compound	system	method	remark	result
the aqueous cleavage of the Si-N bond of Si(CH3)(OH)2-NHSiH3 (a cluster model of SiCN) by HF with H3PO4	3 further explicit waters, etchant at 1 mol/L, its parts already together, associative path	PBE0-D3(BJ)/SMD//B3LYP-D4	this method missed its lab check; ωB97M-V's Si-N barriers are far below those from measured etch rates	Gibbs energy barrier at 25 °C (largest rise from the reactants or any minimum reached first) 33.6 kJ/mol; log10 of the Eyring rate per bond in s⁻¹ (25 °C, 1 mol/L of preassociated etchant) 6.9
aqueous cleavage of the B-O bond of [BF3-OSiH3]⁻ (a cluster model of borosilicate glass) by acid hydrolysis with H3O⁺	3 more waters included explicitly, 1 mol dm⁻³ etchant, proceeds directly with no adduct	LC-ωPBE-D3(BJ)/SMD//B3LYP-D4	this method missed its lab check	Gibbs energy barrier at 25 °C (largest rise from the reactants or any minimum reached first) 117.5 kJ/mol; log10 of the Eyring rate per bond in s⁻¹ (25 °C, 1 mol/L of etchant) -7.8